Computed values

| formula | space group | system | method | calculated band gap [eV] |
|---|---|---|---|---|
| TiPd2Sb | P4/mmm | - | HSE | 0.0 |
| AlGaInBAsN3 | P1 | - | HSE | 1.2 |
| AlSr2AsO6 | Fm-3m | - | r²SCAN | 2.2 |
| GaAgPd2 | P4/mmm | - | r2SCAN+rVV10 | 0.0 |
| AlMoSi | Fdd2 | - | SOGGA | 0.0 |
| WVCN | Pmn21 | - | GGA-PBEsol | 0.0 |
| In2Al5As4Bi3 | R3m | - | rSCAN | 0.0 |
| In2Ca3As4 | C2/m | - | HSE | 1.0 |
| Bi2CoO6 | P-31m | +2.4% uniaxial deformation along [0001], cell otherwise fixed | LDA+U | 0.0 |
| Ti4HfRu | P4/mmm | - | TM | 0.0 |
| BiInS2 | P2/c | constrained to the AlBiS2 lattice | r²SCAN | 0.0 |
| PdO2 | P-3m1 | - | LDA+U | 0.8 |